Computed values

Calculations on the Ru-containing symmetric tilt CSL boundary Σ13 (431)[-111] in fcc-Cu (1.02 solutes per nm² of boundary) with PBEsol (remark: the same calculation in r2SCAN missed its lab check) yield a segregation energy from its most stable site in bulk Cu (negative if bound) (most stable site) of -0.12 eV.